Computed values

Calculations on Ag guest atoms at the symmetric (10-11)[1-210] tilt boundary of hcp Ru (substituting for Ru, 7.6 solute atoms per nm²) with r²SCAN yield a closest Ag-Ru approach of 2.58 Å, a shortest Ag–Ag interatomic distance of 2.70 Å, a Q_Bader of solute Ag of -0.04 e and an additional expansion perpendicular to the boundary plane vs. the clean boundary of 0.16 Å.